A C atom (in C5H12CuNO; bonded to 3 H and N; one of 2 alike) of the adsorbed product of the step Si-H* + Cu(dmap)2 → Si-Cu(dmap)* + Hdmap (dmap = 1-dimethylamino-2-propoxo) on H-terminated Si(100)-(2×1) (one H per dimer atom) (θ = 0.85 nm⁻²) was studied in HSE06 ΔSCF on r2SCAN+rVV10 geometries (remark: its lab check passed, but had no case like this; the product may have lower forms), where its C 1s binding energy (referenced to the vacuum level of the adsorbate-free surface, calibrated to one measured line) equals 290.62 eV. An ordered monolayer of the phosphonic acid C6H6F9O3P (R-PO(OH)2 → RPO3H* + ½ H2, R = 1H,1H,2H,2H-perfluorohexyl) on clean (110) facet of RuAl (areal density 2.28 nm⁻², 2-molecule supercell) was studied in rev-vdW-DF2 (remark: this kind of calculation missed its lab check; r2SCAN+rVV10's magnetism here may be an artefact; such changes were mostly too negative), where its ΔΦ equals -0.18 eV. Within PBE0-D3(BJ)/SMD//B3LYP-D4, HF2⁻-mediated Ge–O bond scission in the GeO2 model cluster Ge(OH)3-OGe(OH)3 in water (associative pathway, 4 additional explicit waters, etchant concentration 1 mol/L) (remark: this method missed its lab check; the change with temperature is unreliable) is found to have a log10 of the reaction rate per bond in 1/s from the Eyring equation at 80 °C with 1 M etchant of 8.0. A Si atom (bonded to 1 H at 1.46 Å and 3 O at 1.63 Å; bonded to the added H; 2.1 Å into the amorphous SiO2 from the Si0.75Ge0.25/SiO2 interface at the channel's lower face) at interstitial H (charge -1; 2.0 Å into the amorphous SiO2 from the Si0.75Ge0.25/SiO2 interface at the channel's lower face) in a stack of HfO2/SiO2 on Si0.75Ge0.25(001) strained to Si was studied in r2SCAN ΔSCF on HSE06 geometries (remark: atoms' shifts narrowly missed their lab check; one small model of the interface; the alloy is an ordered stand-in; atoms move off their sites; the frozen core made Si's shifts 12% too large in test molecules; includes this model's interface dipole), where its Si 2p XPS peak shift towards higher binding energy from the mean peak position inside defect-free Si0.75Ge0.25 equals 3.20 eV. a layer of adsorbed dimethylacetamidinate ligands on the Al-terminated (10-11) facet of Ni2Al3 (1.93 nm² cell, Me-amd: N,N'-dimethylacetamidinate) was studied in optB88-vdW//rev-vdW-DF2 (remark: not checked against measurements), where its adlayer formation energy per adsorbate at 0.5 nm⁻², from CH4(g), NH3(g) and H2(g) equals 1.66 eV, its adlayer formation energy per adsorbate at 1.0 nm⁻², from CH4(g), NH3(g) and H2(g) equals 1.67 eV, its adlayer formation energy per adsorbate at 1.6 nm⁻², from CH4(g), NH3(g) and H2(g) equals 1.68 eV, its adlayer formation energy per adsorbate at 2.1 nm⁻², from CH4(g), NH3(g) and H2(g) equals 1.68 eV, its adlayer formation energy per adsorbate at 2.6 nm⁻², from CH4(g), NH3(g) and H2(g) equals 1.76 eV and its adlayer formation energy per adsorbate at 3.1 nm⁻², from CH4(g), NH3(g) and H2(g) equals 1.84 eV. Within HISS, an O vacancy near the interface of monoclinic HfO2(001) on amorphous SiO2 (0.7 Å into the monoclinic HfO2 from interface 1) (remark: one site in one model; a metastable level in HSE06; the defect moves or rebonds away from this site; the same calculation in HSE06 missed its lab check) is found to have an Et − EV (+2/+1, m-HfO2) of 5.40 eV. Si-O scission by H3PO4(aq) in Si(OH)3-OHf(OH)3 (Hf silicate cluster) (associative pathway, 3 additional explicit waters, etchant concentration 1 mol/L) was studied in ωB97M-V/C-PCM//B3LYP-D4 (remark: this method missed its lab check; the change with temperature is unreliable; the metal has fewer neighbors than in many solids, so may react far more easily than its film; the metal may hold too few waters; forms with a further bridge, which can be much lower, were left out), where its log10 of the reaction rate per bond in 1/s from the Eyring equation at 80 °C with 1 M etchant equals 0.4 and its log10 of the reaction rate per bond in 1/s from the Eyring equation at 160 °C with 1 M etchant equals 2.6. Within r2SCAN on HSE06 geometries, tungsten substituting for hafnium neighboring lutetium substituting for hafnium in monoclinic hafnium oxide (P21/c, no. 14) (charge 0, spin 1/2, about C1 symmetry, nucleus: O with 1 W at 2.12 Å and 3 Hf at 2.17 to 2.27 Å, 2.12 Å from the atom with the most spin) (remark: in a test radical the isotropic part was over 25% off the all-electron value) is found to have a ¹⁷O hyperfine coupling (Axx + Ayy + Azz)/3 of -4.93 MHz and an A_dip(¹⁷O) (A∥ = A_iso + 2A_dip) of -4.99 MHz. A Ga atom (neighbours O at 1.84, 1.88 and 1.98 Å; H at 1.61 and 1.78 Å; nearest metal Ga at 3.06 Å; 1.58 Å from the defect) at an O vacancy holding two H (charge 0; as two H on metals; the missing O was bonded to 3 Ga; nearest metals Ga at 1.6 Å, Ga at 2.0 Å, Ga at 2.1 Å, Ga at 3.0 Å and Ga at 3.6 Å) in amorphous Ga2O3 was studied in HSE06 on r2SCAN geometries (remark: such values missed their lab check; a learned potential made the glass), where its nuclear quadrupole coupling constant C_Q of ⁷¹Ga equals -15.0 MHz and its asymmetry ηQ of the quadrupole coupling tensor equals 0.74. Within harmonic transition-state theory on RPBE//rev-vdW-DF2, the reaction Al(dmap)(CH3)2* → Al(CH3)2* + dmap* on Al/Cu-terminated θ-CuAl2(101) (dmap: 1-dimethylamino-2-propoxide) (remark: DFT didn't follow the whole path) is found to have a log10 of the forward rate constant in s⁻¹ at 200 °C of 3.2, a log10 of the forward rate constant in s⁻¹ at 300 °C of 4.8, a log10 of the forward rate constant in s⁻¹ at 400 °C of 6.0, a log10 kb (s⁻¹ per site, unit coverages) at 300 °C of 6.0 and a log10 of the probability of reaction per surface impingement from the gas at 300 °C of -12.1. a Ga dangling bond (backed by three N) with added NH2 near the interface of Al2O3 on Al0.25Ga0.75N(0001) (Ga-face Al0.25Ga0.75N(0001)/Al2O3, interface no. 1, 0.8 Å on the Al0.25Ga0.75N side) was studied in r2SCAN (remark: one site in one model; the site was built around H, so may be tight; a lower structure may be missing; the passivant also bonds to other atoms; its depth differs with its charge; not checked against measurements), where its NH2 binding energy (positive = bound) vs. the free radical, charge state 0 before and after equals 3.20 eV, its binding energy of NH2 relative to the free radical (positive = bound), Fermi energy at the Al0.25Ga0.75N gap centre equals 2.34 eV and its Eb (positive = bound) vs. free NH2 radical, EF = E_CBM of Al0.25Ga0.75N equals 3.12 eV. Within HSE06 on r2SCAN+rVV10 geometries, polar o-ZrO2 co-doped on the cation sublattice with La (6.25%) and Nb (6.25%) ((001) thin film, in-plane biaxial strain +2%, one Zr28La2Nb2O64 quasirandom supercell, homogeneous ferroelectric switching along the Pbcm path in which O²⁻ penetrates the cation planes) (remark: not checked against measurements) is found to have a polarisation switching barrier of 179.9 meV per formula unit.